Computed values

| Compound | Space group | Functional | Result |
|---|---|---|---|
| orthorhombic Mg2Co2In | Immm, orthorhombic | r²SCAN | bulk modulus K 78 GPa |
| Y3RhPt2InSn2 | Amm2 | r²SCAN | Drude plasma energy ħΩ_p 3.80 eV; RMS Fermi velocity 5.31 ×10⁵ m/s; ρλ 18.7 ×10⁻¹⁶ Ω m²; min. plasma freq. 2.75 eV; maximum plasma frequency 5.05 eV; resistivity–mean free path product along the best axis 10.8 ×10⁻¹⁶ Ω m² |
| double perovskite Sr2FeIrO6 | C2/m, monoclinic | r2SCAN+U | atomic volume 12.2 Å^3/atom |
| tetragonal Zr4ZnSb | P4/mcc, tetragonal | r²SCAN | ħω_p (intraband, unscreened) 3.02 eV; minimum unscreened plasma energy over polarizations 2.86 eV; energy of the lowest-lying plasmon 16.24 eV; solar energy absorption of an opaque layer 43 %; daylight transmission at 10 nm thickness 24 %; hyperbolic window width 0.00 eV |